transition-state theory on optB88-vdW//r2SCAN+rVV10 gives MoF6 adsorbed on a full inhibitor layer of ethanol (bound by EtOH + OH* → C2H5O* + H2O; 3.4 per nm²) on amorphous SiO2 with 4.1×10¹⁴ OH/cm² (surface cell area 1.45 nm²) (remark: not checked against measurements; one patch of a glass that a learned potential made; the slab has a lower form; with estimated vibrations) a log10 of the rate coefficient for molecular desorption in s⁻¹ at 250 °C of 11.8, a log10 of the rate coefficient for molecular desorption in s⁻¹ at 400 °C of 12.6 and a log10 of the rate coefficient for molecular desorption in s⁻¹ at 550 °C of 13.1.

rev-vdW-DF2 gives Ti(C5Me5)(OMe)3 adsorbed on bare Cu(111) (molecularly adsorbed at 0.67 per nm²) (remark: the same calculation in r2SCAN+rVV10 missed its lab check) an adsorption energy (negative if bound) of -1.05 eV.

optB88-vdW//rev-vdW-DF2 predicts that CHOH* dissociation into CH* and OH* on the Co/Si-terminated CoSi(100) surface (remark: not checked against measurements) has a surface reaction energy ΔE, each adsorbate in its own cell of -1.06 eV.

r2SCAN + dilute-defect thermodynamics with r2SCAN vibrations predicts that a Pd vacancy defect (Vac_Pd) in palladium monosilicide (PdSi) [Pnma] (remark: this method missed its lab check on diffusion in compounds) has a log10 of the equilibrium defect site fraction (per lattice site) at 400 °C, on-stoichiometry of -6.5, a base-10 logarithm of the equilibrium number of defects per lattice site at 400 °C in off-stoichiometric material with 0.2 at.% excess palladium of -10.5 and a base-10 logarithm of the equilibrium number of defects per lattice site at 400 °C in off-stoichiometric material with 0.2 at.% excess silicon of -3.1.

harmonic transition-state theory on optB88-vdW//rev-vdW-DF2 gives the reaction Ta(NH)Cl* + H* → Ta(NH)* + HCl* on N-terminated ε-TaN(10-11) (remark: the same calculation in rev-vdW-DF2 missed its lab check on barriers; freeing the products takes more than this barrier; probably too high; only an estimate, as no saddle converged; a reactant or product has no intact minimum) a log10 of the forward rate constant in s⁻¹ at 200 °C, per site at unit coverages of -18.8, a log10 of the forward rate constant in s⁻¹ at 300 °C, per site at unit coverages of -13.1 and a log10 of the forward rate constant in s⁻¹ at 400 °C, per site at unit coverages of -9.1.

r2SCAN-D4//ωB97X-D3(BJ) gives the gas-phase reaction Mo(MeCp)(CO)(NO) + Si(OH)2(OSiH3)2 → MoH(OSi(OH)(OSiH3)2)(MeCp)(CO)(NO) (second reactant: a molecular model of a geminal silanol; surface modeled: silica) (remark: not checked against measurements) a ΔH‡ (298 K, singlet path, vs. separated reactants) of -53.0 kJ/mol.

r2SCAN+rVV10 predicts that a neutral Ge atom on Si's site in clean Si(001)-2×1, calculated in a cell of four dimers (cell area 1.18 nm²) has a mean length of the Ge atom's bonds to the host (in the top atomic layer) of 2.46 Å, a mean length of the Ge atom's bonds to the host (in the second atomic layer) of 2.42 Å, a mean length of the Ge atom's bonds to the host (in the third atomic layer (between the dimer rows)) of 2.42 Å, a mean length of the Ge atom's bonds to the host (in the third atomic layer (under a dimer row)) of 2.41 Å, a mean length of the Ge atom's bonds to the host (in the fourth atomic layer (between the dimer rows)) of 2.42 Å and a mean length of the Ge atom's bonds to the host (in the fourth atomic layer (under a dimer row)) of 2.38 Å.

r2SCAN on HSE06 geometries gives C at the N position (C_N) in boron nitride (BN) [F-43m] (charge 0, spin 1/2, about C3v symmetry, nucleus: B with 4 N at 1.56 to 1.57 Å, 2.91 Å from the atom with the most spin, mean of 3 alike) (remark: in a test radical the isotropic part was over 25% off the all-electron value) an isotropic ¹¹B hyperfine coupling constant of -4.14 MHz and an axial part b of the boron-11 hyperfine tensor (where A∥ = a + 2b) of 0.50 MHz.

B2GP-PLYP-D3(BJ)//ωB97X-D3(BJ) predicts that NH2⁻ formation from SnCl2(NH2)2 by gas-phase DEA with loss of neutral SnCl2(NH2) (remark: not checked against measurements) has a thermodynamic threshold (T = 0 K) of 2.35 eV.

HSE gives ZrCo2Si2 [I4/mmm] (remark: not checked against measurements; this method has a lower state, which isn't used) an A_FS (sum of spin-up and spin-down) of 22.2 Å⁻², a Fermi velocity averaged over the Fermi surface of 6.59 ×10⁵ m/s and an electronic density of states at the Fermi energy, N(E_F) of 0.297 states/(eV atom).

PBE0-D3(BJ)//ωB97X-D3(BJ) gives the reaction of Rh(CH2CHCH2)3 with H2O2 to form Rh(CH2CHCH2)2(OOH) and CH3CHCH2 in the gas phase (remark: the same calculation in ωB97M-V missed its lab check on activation energies; the saddle lies below the separated products) a ΔH‡ (298 K, singlet path, vs. separated reactants) of 33.3 kJ/mol.

ωB97M(2)//PBE0-D3(BJ) gives the gas-phase reaction ZnH(NEt2) → Zn + HNEt2 (remark: not checked against measurements) a ΔH^‡(298 K), single step of 267.7 kJ/mol.

ωB97M-V//ωB97X-D3(BJ) gives gaseous FeCp(SiH3)(CO)⁻ (anion of: carbonyl(cyclopentadienyl)(silyl)iron) a spin multiplicity of the ground state of 2.

PBEsol ΔSCF on r2SCAN+rVV10 geometries predicts that an I atom (bonded to Hf, and to Al and 2 Ru of the surface; one of 2 alike) of intact adsorbed HfI4 on clean (110) surface of RuAl (adsorbed at an areal density of 1.00/nm²) (remark: its lab check passed, but had no case like this; partly dissociated, with a bond stretched by over 18%) has an I 3d5/2 BE (vs. E_F, one-point calibration to experiment) of 619.94 eV.

LAK + Boltzmann transport predicts that fcc Al(111) capped with a thin melt-quenched TaN layer (surface cell of 111 Å², layer of 43 atoms/nm², ensemble average over 2 samples) (remark: the same calculation in r2SCAN missed its lab check; a learned potential made the layer) has a diffuse scattering fraction 1 - p (0 for specular scattering) of 0.942 and a thickness-normalized surface resistivity contribution, Δρ·t per surface, thick film of 9.10 μΩ cm nm.

PBEsol on r2SCAN+rVV10 geometries predicts that a short-circuited Nb(110)/ZrO2(001)/Nb(110) capacitor with a polar Pca2_1 film (monodomain film of 8 cation layers, body-centered cubic niobium strained to match it, abrupt interfaces, cubic fluorite as the nonpolar reference) (remark: the same calculation in r2SCAN+rVV10 missed its lab check; includes any change in the interface's bonding) has a ferroelectric modulation of the electron barrier height (polarisation away from minus towards the electrode) of 0.24 eV.

ωB97M-V/SMD//B3LYP-D4 predicts that the Nb–N bond-breaking step in wet etching of surface-oxidized niobium nitride by aqueous H2O2 (NbO(OH)2-NHNbO(OH)2 cluster, no O–O scission) (3 extra explicit H2O, [etchant] = 1 M, incoming ligand coordinates to the metal first) (remark: this method missed its lab check; rough, as its top isn't a saddle; the metal has fewer neighbors than in many solids, so may react far more easily than its film; the metal may hold too few waters; ωB97M-V's barriers on metals are below measured ones; forms with a further bridge, which can be much lower, were left out) has a gas-phase electronic contribution to ΔG‡ at 25 °C of 7.1 kJ/mol, a continuum solvation component of the Gibbs free energy barrier at 25 °C of 51.4 kJ/mol, a ZPE contribution to ΔG‡ at 25 °C of -11.6 kJ/mol, a thermal enthalpy contribution to ΔG‡ at 25 °C of 4.4 kJ/mol and a -TΔS term in the Gibbs free energy barrier at 25 °C of -11.8 kJ/mol.

r2SCAN+rVV10 on rev-vdW-DF2 geometries gives an ordered monolayer of the silanetriol C18H40O3Si (O-H* + R-Si(OH)3 → O-Si(OH)2R* + H2O, R = octadecyl) on 4H-SiC(0001), with one OH on each top Si atom (remark: this kind of calculation missed its lab check; on the hexagonally stacked one of this polytype's two terraces; the silanes aren't cross-linked; at one density or more, a proton has passed between the heads, so the equation gives their average form) an optimal packing density among 3.49, 4.07 and 4.88 (lowest energy per molecule) of 4.07 molecules/nm².

transition-state theory on ωB97M-V//r2SCAN+rVV10 predicts that the reaction N-Ta(NMe2)4* + NH3 → N-Ta(NH2)(NMe2)3* + HNMe2 (co-reactant's ligand exchange; following N-H* + Ta(NMe2)5 → N-Ta(NMe2)4* + HNMe2; the grafted Ta is bonded to one NH of the surface) on β-Si3N4(0001) substrate with reactive-site densities of 6.0 NH2/nm² and 6.0 NH/nm² (1.50 nm² supercell) (remark: r2SCAN+rVV10 missed its lab check on barriers) has a log10(k/s⁻¹) from the adsorbed state at 300 °C of 3.9 and a log10(k/s⁻¹) from the adsorbed state at 400 °C of 4.9.

ωB97M-V//ωB97X-D3(BJ) gives a ligand-transfer intermediate in the gas-phase reaction CrO2Cl2 + BH3 → CrH(O)2Cl + BH2Cl (singlet, with both the reactant and the product bonds) (remark: not checked against measurements) a relative enthalpy ΔH at 298 K (isolated reactants taken as zero) of -41.3 kJ/mol.

r2SCAN+rVV10 gives perovskite SrTiO3 with 4 Ca for Sr in 8 formula units (one quasi-random cell, (111) film at 0% biaxial strain, space group P1) (remark: not checked against measurements) an avg. in-plane stress (tensile +, compressive −) of 0.3 GPa.

r2SCAN ΔSCF on r2SCAN+rVV10 geometries predicts that a C atom (bonded to 3 H and C; one of 8 alike) of gaseous tetraisopropoxozirconium (Zr(OiPr)4) (isolated molecule) (remark: its lab check passed, but lacked some of these elements) has a binding energy E_b of the carbon 1s level with respect to the vacuum level on a scale anchored to one measured peak of 290.16 eV, a C 1s BE shift from C with 4 bonded H neighbors in CH4 vapor of -0.68 eV, an initial-state contribution to the C 1s core-level shift relative to C bonded to 4 H in gas-phase CH4 of 0.14 eV and a C 1s final-state shift (screening part only) vs. C bonded to 4 H in CH4(g) of -0.82 eV.

r2SCAN-D4//ωB97X-D3(BJ) gives the gas-phase ion-pair formation e⁻ + CH2=CF → CH2C⁺ + F⁻ + e⁻ (parent molecule: 1-fluorovinyl radical) (remark: not checked against measurements) a thermodynamic threshold (T = 0 K) of 12.12 eV.

r²SCAN predicts that a Ga atom (bonded to 4 O; 2.43 Å from the defect) at interstitial H (charge +1; as a hydroxyl; nearest metals Ga at 2.4 Å, In at 2.6 Å, In at 2.6 Å, Zn at 2.7 Å and In at 2.8 Å) in amorphous In-Ga-Zn oxide (In:Ga:Zn = 3:1:2) (remark: such values missed their lab check; a learned potential made the glass) has a ⁷¹Ga C_Q of -10.2 MHz and a quadrupolar asymmetry of 0.88.

harmonic transition-state theory on RPBE//rev-vdW-DF2 predicts that surface decomposition of SiH2* to SiH* + H* on the Si termination of NbSi2(10-12) has a log10 k_f(200 °C) in s⁻¹ of 12.7, a log10 k_f(300 °C) in s⁻¹ of 12.8, a log10 k_f(400 °C) in s⁻¹ of 12.8 and a log10 of the site-normalized backward rate constant in s⁻¹ at unit coverages, 300 °C of 10.0.

harmonic transition-state theory on optB88-vdW//rev-vdW-DF2 gives the reaction Cu(hfac)* → Cu(CF3C(O)CC(CF3)O)* + H* on Al-terminated θ-CuAl2(001) (hfac: hexafluoroacetylacetonate) (remark: the same calculation in rev-vdW-DF2 missed its lab check on barriers; the barrier may be too low, as DFT didn't follow the whole path) a log10 k_f(200 °C) in s⁻¹ of -8.0, a log10 k_f(300 °C) in s⁻¹ of -4.1, a log10 k_f(400 °C) in s⁻¹ of -1.5 and a log10 of the site-normalized backward rate constant in s⁻¹ at unit coverages, 300 °C of 2.4.

ωB97M-V/SMD//B3LYP-D4 gives the first intermediate in the aqueous cleavage of the Si-N bond of Si(NHSiH3)2F-NHSiH3 (a cluster model of silicon nitride) by F⁻ (3 further explicit waters, etchant at 1 mol/L, associative path; at this point: adduct) a Wiberg bond order between the central Si and the leaving N of 0.69, an IAO charge on the central Si atom of 1.77 e, an intrinsic atomic orbital (IAO) charge of the departing nitrogen of -1.16 e and a Wiberg bond order (WBO) of the new silicon–oxygen bond of 0.47.

transition-state theory on rev-vdW-DF2//r2SCAN+rVV10 predicts that Mo(C6H6)2 adsorbed on a full inhibitor layer of bis(dimethylamino)dimethylsilane (bound by SiMe2(NMe2)2 + H* → SiC4H12N* + C2H7N; 1.8 per nm²) on amorphous Al2O3 with 7.2×10¹⁴ OH/cm² (supercell area 1.11 nm², p_gas = 10 Pa) (remark: not checked against measurements; a structure isn't fully relaxed; one patch of a glass that a learned potential made; the slab has a lower form; with estimated vibrations) has a log10(equilibrium coverage) of the molecularly adsorbed species at 250 °C, as a fraction of sites and with reactions neglected of -8.0.

r2SCAN+rVV10//rev-vdW-DF2 gives the reaction HCl* → Cl* + H* on Al/Co-terminated CoAl(110) (remark: the same calculation in rev-vdW-DF2 missed its lab check; the saddle is mainly another motion than the bond's breaking; the slab's lower magnetic state isn't used; the top lies below the separated reactants or products) an activation energy from the adsorbed reactant of -0.07 eV and a transition-state energy relative to the gas-phase reactant of -0.33 eV.

harmonic transition-state theory on rev-vdW-DF2 gives Si2H6* + Cl* → SiH3SiH2* + HCl* on Si-terminated Mo3Si(110) (remark: this method missed its lab check on barriers; an adsorbate has partly split) a log10 of the forward rate constant in s⁻¹ at 200 °C, per site at unit coverages of 8.5, a log10 of the forward rate constant in s⁻¹ at 300 °C, per site at unit coverages of 9.2, a log10 of the forward rate constant in s⁻¹ at 400 °C, per site at unit coverages of 9.7 and a log10 of the site-normalized backward rate constant in s⁻¹ at unit coverages, 300 °C of 12.2.

GGA-PBEsol predicts that Ni on the Mo site at the (112)[1-10] symmetric tilt grain boundary in C11b MoSi2 (A = 0.82 nm² per solute) (remark: not checked against measurements) has a segregation energy at the most stable site, relative to a substitutional site in bulk MoSi2 (negative = favorable segregation) of -0.62 eV.

r2SCAN+rVV10 gives the reaction Ru(EtCp)2 → C14H17Ru* + H* (by C-H scission; Ru(EtCp)2 = bis(ethylcyclopentadienyl)ruthenium) at a full inhibitor layer of (dimethylamino)trimethylsilane (bound by SiMe3(NMe2) → SiC5H14N* + ½ H2; 2.0 per nm²) on clean Co(0001) (surface cell area 1.47 nm²) (remark: the inhibitors move aside, over an unknown barrier) a C–H distance between the reacting atoms in the transition state of 1.63 angstrom, a H–Co distance between the reacting atoms in the transition state of 1.52 angstrom and a C–Co distance between the reacting atoms in the transition state of 1.96 angstrom.